{"compound": "AuReN2", "space_group": "P-6m2", "method": "r2SCAN meta-GGA", "density [g/cm^3]": 14.54, "E_compound − E_competing phases [meV per atom]": 4, "cohesive energy (E_coh) [eV atom⁻¹]": 5.12, "electronic density of states at the Fermi level N(EF) [per eV per atom]": 0.14}
{"compound": "In2SeS", "space_group": "P3m1", "method": "r2SCAN+rVV10", "density [g/cm^3]": 4.39, "E_compound − E_competing phases [meV per atom]": 159, "cohesive energy (E_coh) [eV atom⁻¹]": 3.29}
{"compound": "potassium tetrasilicate wadeite", "method": "r2SCAN+rVV10", "density [g/cm^3]": 3.11, "E_compound − E_competing phases [meV per atom]": -19, "cohesive energy (E_coh) [eV atom⁻¹]": 6.01, "lab value": "K2Si4O9 (phase not stated): density 2.335 g/cm³"}
{"compound": "cesium titanium oxide (Cs3Ti8O16)", "space_group": "Cm", "method": "r2SCAN meta-GGA", "density [g/cm^3]": 3.91, "E_compound − E_competing phases [meV per atom]": 27, "cohesive energy (E_coh) [eV atom⁻¹]": 6.21}
{"compound": "nickel tungsten oxide (NiW2O6)", "space_group": "P4_2/mnm", "method": "r2SCAN+U", "density [g/cm^3]": 8.96, "E_compound − E_competing phases [meV per atom]": 57}
{"compound": "Fe2P-type Pt2Ge", "system": "NM calculation", "method": "r2SCAN meta-GGA", "density [g/cm^3]": 16.55, "cohesive energy (E_coh) [eV atom⁻¹]": 5.42, "electronic density of states at the Fermi level N(EF) [per eV per atom]": 0.192}
{"compound": "CuNi4Co4Ga3O16", "space_group": "P-4m2", "method": "r2SCAN meta-GGA", "density [g/cm^3]": 6.20, "E_compound − E_competing phases [meV per atom]": 11, "cohesive energy (E_coh) [eV atom⁻¹]": 4.86, "electronic density of states at the Fermi level N(EF) [per eV per atom]": 0.15}
{"compound": "Ta7HgTeSe", "space_group": "P4/nmm", "method": "r2SCAN+rVV10", "density [g/cm^3]": 13.59, "E_compound − E_competing phases [meV per atom]": 7, "cohesive energy (E_coh) [eV atom⁻¹]": 6.67, "electronic density of states at the Fermi level N(EF) [per eV per atom]": 0.60}
{"compound": "TlSbO3", "space_group": "P-31c", "method": "r2SCAN+rVV10", "density [g/cm^3]": 7.21, "E_compound − E_competing phases [meV per atom]": -82, "cohesive energy (E_coh) [eV atom⁻¹]": 4.17}
{"compound": "yttrium hafnium tantalum germanide (Y2HfTa2Ge4)", "space_group": "P2_1/c", "method": "r2SCAN meta-GGA", "density [g/cm^3]": 9.71, "E_compound − E_competing phases [meV per atom]": 22, "cohesive energy (E_coh) [eV atom⁻¹]": 5.86, "electronic density of states at the Fermi level N(EF) [per eV per atom]": 0.51}
{"compound": "GeC11F24", "space_group": "P1", "system": "NM calculation", "method": "rev-vdW-DF2", "density [g/cm^3]": 2.20}
{"compound": "Ti9Hg2C6F4", "space_group": "P-31m", "method": "GGA-PBEsol", "density [g/cm^3]": 5.48, "E_compound − E_competing phases [meV per atom]": 64, "electronic density of states at the Fermi level N(EF) [per eV per atom]": 0.27}
{"compound": "NaLi3GeO4", "space_group": "I4_1/a", "method": "r2SCAN meta-GGA", "density [g/cm^3]": 3.11, "E_compound − E_competing phases [meV per atom]": -5, "cohesive energy (E_coh) [eV atom⁻¹]": 4.42}
{"compound": "lutetium scandium tungsten nitride (LuSc5WN8)", "space_group": "Immm", "method": "r2SCAN meta-GGA", "density [g/cm^3]": 6.35, "E_compound − E_competing phases [meV per atom]": 74, "cohesive energy (E_coh) [eV atom⁻¹]": 6.48}
{"compound": "Y3NiSb3", "space_group": "I-4m2", "method": "r2SCAN meta-GGA", "density [g/cm^3]": 6.22, "E_compound − E_competing phases [meV per atom]": 22, "cohesive energy (E_coh) [eV atom⁻¹]": 4.72, "electronic density of states at the Fermi level N(EF) [per eV per atom]": 0.15}
{"compound": "Tl2CdGeS4", "space_group": "I-42m", "method": "r2SCAN meta-GGA", "density [g/cm^3]": 5.94, "E_compound − E_competing phases [meV per atom]": 13, "cohesive energy (E_coh) [eV atom⁻¹]": 3.19}